Calculated properties

r2SCAN+rVV10 gives Lu3Ru2Cd [P4/mmm] a magnetic moment per atom of 0.00 Bohr magnetons per atom.

r2SCAN gives monoclinic BaPtAs2O8 [C2/m] a magnetic moment per atom of 0.00 Bohr magnetons per atom.